Crystal & Functional & Remark & Static dielectric constant \\
\hline
amorphous Zn71Ga15W14 oxide & DFT-r2SCAN & a learned potential made the glass & 14.0 \\
amorphous Si83B17 oxynitride with 81% N & DFT-r2SCAN & a learned potential made the glass & 7.89 \\